Calculated properties

1. ordered Zr₀.₈Ti₀.₂C (110) [No. 139], thickness t = 9.2 Å: DFT (r2SCAN) γ_surf 1.64 J/m^2
2. GaCo₄Y₄ [No. 12], neutral yttrium-site vacancy (VY) (14-fold site), 27-atom cell, chemical potentials of the pure elements: DFT (PBEsol) E_form 3.19 eV
3. wurtzite-kesterite ZnAg₂SiS₄: M06-2X calculated largest eigenvalue gap in the neighborhood of the Fermi level 5.571 eV, calculated HOMO-LUMO energy gap ΔEHL 5.571 eV [measured: optical gap = 3.28 eV]
4. PtCoFe (100) [No. 107], thickness t = 4.0 Å: MS0 net spin moment 1.86 Bohr magnetons per atom
5. Al₂MnTi [No. 123]: PET-OMat-S (machine-learned potential) elastic stiffness constant C44 112.4 GPa, Poisson's ratio (Voigt–Reuss–Hill average) 0.233, polycrystalline longitudinal elastic wave velocity vl 7.018 km/s, transverse elastic wave velocity in the polycrystal 4.141 km/s, Debye temperature ΘD from the average sound velocity 557.8 K
6. La₂OSe₂ [No. 36]: hybrid DFT (HSE06) calculated min. direct gap 2.929 eV
7. Ir₂Y₂O₇ [No. 227], indium replacing iridium (InIr), substitution level 1/8: rev-vdW-DF2 density of states N(E) averaged over approximately EF ± 0.4 eV 0.437 states/eV per atom
8. PdRa₂O₃ [No. 71], neutral oxygen-site vacancy (VO) (next to 1 Pd), 30-atom cell, chemical potentials of the pure elements: r2SCAN+rVV10 (remark: doubtful: it includes the strain energy of another functional's geometry) E_form 3.72 eV
9. ordered Ta₀.₂₅Nb₀.₇₅S₂ [No. 44]: rev-vdW-DF2 formation energy per atom -1.22 eV/atom
10. BaCuO6I [P312], neutral Li interstitial, 54-atom cell: N12 net μ_spin per cell 11 μB, highest spin moment of any atom 0.784 μB
11. ZrLaTe₃ (001) [No. 12], thickness t = 9.4 Å: r2SCAN+SOC work function Φ 4.51 eV
12. NbZr₃Te₈ [No. 166]: rVV10 density of states N(E) averaged over approximately EF ± 0.4 eV 0.492 states/eV per atom, Hill-averaged shear modulus GH 12.49 GPa, Young's modulus E in the Hill approximation 32.71 GPa, elastic stiffness constant C11 67.05 GPa, elastic stiffness constant C12 17.11 GPa, elastic stiffness constant C13 13.33 GPa
13. Fe5W3B8 [C2]: MACE-MPA-0 (machine-learned potential) formation energy per atom -0.29 eV/atom
14. Sc₂NO (001) [No. 15], thickness t = 6.7 Å: DFT (PBEsol) γ_surf 1.36 J/m^2
15. Ti₈SiC₃ [No. 166], tantalum replacing titanium (TaTi) (3-fold site), substitution level 1/16: hybrid DFT (HSE06) substitution energy E_sub 0.31 eV
16. Ni₂PtCoSi₅ (112̄0) [No. 156], thickness t = 3.7 Å: r2SCAN+rVV10 net spin moment 0.19 Bohr magnetons per atom
17. CaCs₂I₄ (100) [No. 139], thickness t = 12.1 Å: DFT (r2SCAN) ionization energy 5.75 eV
18. PdHf₂Si₂ (100) [No. 71], thickness t = 5.7 Å: DFT (r2SCAN) mean NN distance 2.533 Å, slab thickness between the outermost nuclei 3.887 Å, minimum distance between any two atoms 2.352 Å
19. ScInN2 [Pmmm], neutral N vacancy (next to 2 In and 4 Sc), 24-atom cell, from the pure elements: r2SCAN+rVV10 E_form 3.46 eV
20. SiTe [No. 36], two-dimensional (2D) nanosheet, thickness of 3 layers: MS2 ionization energy 4.60 eV
21. RuNb₃, thin film exposing the (010) face, t_film ≈ 9 Å, surface ∥ parent {110}_cubic: hybrid DFT (HSE06) work function Φ 4.47 eV
22. ordered Hf₀.₅Ti₀.₅Al [No. 123], zirconium replacing hafnium (ZrHf), substitution level 1/8: BEEF-vdW density of states N(E) averaged over approximately EF ± 0.4 eV 0.815 states/eV per atom
23. HfRhSi, (100) film, about 13 Å thick, with Zr for the outermost Hf: DFT (PBEsol) mean NN distance 2.491 Å, distance between the outermost atomic planes 12.31 Å, nearest-neighbour separation between a substitutional atom and the host film 2.596 Å
24. MoLi₂NaO₃F₃ [No. 146]: vdW-DF3-opt1 hole conductivity effective mass (directional harmonic mean) 4.028 m_e, Hill-averaged shear modulus GH 32.80 GPa, Young's modulus E in the Hill approximation 82.74 GPa, elastic stiffness constant C11 106.1 GPa, elastic stiffness constant C12 36.57 GPa, elastic stiffness constant C13 31.33 GPa
25. Zr3CoBi [P21/m], (001) surface, 13.9 Å film: AM05 (remark: doubtful: it includes the strain energy of another functional's geometry) γ_surf 1.37 J/m^2
26. WPt2 [Immm], Cd substituting for W, 1 in 9: PET-OMat-S (machine-learned potential) substitution energy E_sub 0.94 eV
27. NbTi₂Sb (110) [No. 123], thickness t = 4.9 Å: DFT (PBEsol) γ_surf 1.47 J/m^2
28. InGaAl2N4 [P3m1]: DSH calculated largest eigenvalue gap in the neighborhood of the Fermi level 2.644 eV, calculated HOMO-LUMO energy gap ΔEHL 2.644 eV
29. NbS [P-6m2]: DFT (r2SCAN) density of states N(E) averaged over approximately EF ± 0.4 eV 0.581 states/eV per atom
30. Ga₂In₂P₃As [No. 8], lead replacing indium (PbIn) (next to 4 P), substitution level 1/8: r2SCAN+rVV10 substitution energy E_sub 1.74 eV
31. OsCrKO₆ [No. 149]: hybrid DFT (HSE06) (remark: not the ground state) net spin moment 0.33 Bohr magnetons per atom
32. ullmannite-type IrSbS: DFT (PBEsol) formation energy per atom -0.54 eV/atom